Simulation summary

r²SCAN predicts that SmCrS<sub>3</sub> (space group Pnma) (for T = 600 K) has a cubic-to-harmonic force ratio in percent at classical thermal displacements of 22, a 100 × τ<sub>4ph</sub>⁻¹/τ<sub>total</sub>⁻¹ for heat-carrying modes of 9 and a coherences' conductivity κ<sub>C</sub> as a percentage of total lattice thermal conductivity of 12.
r2SCAN+rVV10 gives Ba<sub>2</sub>ZnP<sub>2</sub> (space group Ibam) (for T = 600 K) a cubic-to-harmonic force ratio in percent at classical thermal displacements of 29, a 100 × τ<sub>4ph</sub>⁻¹/τ<sub>total</sub>⁻¹ for heat-carrying modes of 10 and a coherences' conductivity κ<sub>C</sub> as a percentage of total lattice thermal conductivity of 14.
r2SCAN+rVV10 gives SrCaS<sub>2</sub> (space group P4/nmm) (for T = 300 K) a cubic-to-harmonic force ratio in percent at classical thermal displacements of 17, a 100 × τ<sub>4ph</sub>⁻¹/τ<sub>total</sub>⁻¹ for heat-carrying modes of 9 and a coherences' conductivity κ<sub>C</sub> as a percentage of total lattice thermal conductivity of 1.
r²SCAN gives Gd<sub>3</sub>AlCrS<sub>7</sub> (space group P1) (for T = 300 K) a cubic-to-harmonic force ratio in percent at classical thermal displacements of 18, a 100 × τ<sub>4ph</sub>⁻¹/τ<sub>total</sub>⁻¹ for heat-carrying modes of 5 and a coherences' conductivity κ<sub>C</sub> as a percentage of total lattice thermal conductivity of 20.